Within r²SCAN+rVV10, initially bare (110)-oriented GaAs after a surface uptake of 0.7 × 10¹⁴ HBr/cm² (1.35 nm² surface cell) (remark: from a provisional projection) is found to have a mean H-As ICOHP for added hydrogen bonded to 1 As of -6.02 eV and a mean H-As bond order (ICOBI) for added H bonded to 1 As of 0.95.